DFT results

Q: What does HSE06 hybrid DFT give for a neutral C interstitial in V2Pt3 in I4/mmm (25-atom cell)?
A: The density of states within about 0.4 eV of the Fermi level is 0.516 states/eV per atom.

Q: What does v2-sregTM give for a neutral silicon vacancy (V(Si)) (site 1 of 2) in SiO₂ in Pmma, No. 51 (36-atom cell)?
A: The net spin moment of the cell is 3.998 μB and the largest spin moment on one atom is 0.769 μB.

Task: estimate the DFT-LDA result for a nanosheet of ScPS₄ in P-1, No. 2 (2 layers).
Answer: hole mass (harmonic mean over directions) 1.722 m_e

Q: What does N12 give for the (11-20) surface of Ta2N in P-31m (7.9 Å film)?
A: The density of states within about 0.2 eV of the Fermi level is 0.573 states/eV per atom.

Task: estimate the SevenNet-0 (machine-learned potential) result for B2 Mo₀.₅W₀.₅.
Answer: bulk modulus 281 GPa

Task: estimate the HSE06 hybrid DFT result for In₂AgNaTe₄ (100) in I-42m, No. 121 (6.4 Å film).
Answer: electron affinity 3.84 eV

Q: What does optPBE-vdW give for PtTa2Te5Se in Cm (remark: doubtful: it includes the strain energy of another functional's geometry)?
A: The energy of mixing from PtTa2Se6 and PtTa2Te6 in the C2/m structure is 5.745 meV/atom.

Task: estimate the HISS result for ordered Nb₃Al₀.₅Ga₀.₅ in Pm-3, No. 200.
Answer: theoretical band gap 0.00 eV

Task: estimate the DFT-LDA result for ordered CdSe₀.₅Te₀.₅ (110) in I-42d, No. 122 (8.9 Å film).
Answer: electron affinity 4.48 eV

Q: What does HSE06 hybrid DFT give for RhCo in P3m1 (remark: doubtful)?
A: The formation energy is -0.11 eV/atom.

Q: What does DFT (PBEsol) give for AuHf₄SiC₂ in Amm2, No. 38?
A: The density of states within about 0.4 eV of the Fermi level is 0.447 states/eV per atom.

Q: What does HSE06@PBE give for Rb2MoO4 in C2/m?
A: The theoretical widest gap near the Fermi level is 6.223 eV and the theoretical gap between filled and empty levels is 6.223 eV.

Q: What does r2SCAN+SOC give for Ga₅PtRh₄ (110) in P4/mmm, No. 123 (8.3 Å film)?
A: The density of states within about 0.2 eV of the Fermi level is 0.433 states/eV per atom.

Q: What does HSE06 hybrid DFT give for Zn₃SSeTe in Imm2, No. 44?
A: The theoretical widest gap near the Fermi level is 2.107 eV and the theoretical gap between filled and empty levels is 2.107 eV.

Task: estimate the HSE06 hybrid DFT result for hafnium at the ruthenium position (Hf(Ru)) in Ru₂B₃ in P6₃/mmc, No. 194 (1 in 16).
Answer: density of states within about 0.4 eV of the Fermi level 0.160 states/eV per atom

Task: estimate the HSE06 hybrid DFT result for Pd₄SrSi₄ (100) in I4/m, No. 87 (8.3 Å film).
Answer: density of states within about 0.2 eV of the Fermi level 0.177 states/eV per atom